Computed values

According to r2SCAN+rVV10, AlGePo in P-3m1 has a ρ_calc of 5.47 g/cm³, an energy above the convex hull of competing phases of 15 meV atom⁻¹ and an atomization energy per atom of 3.57 eV per atom.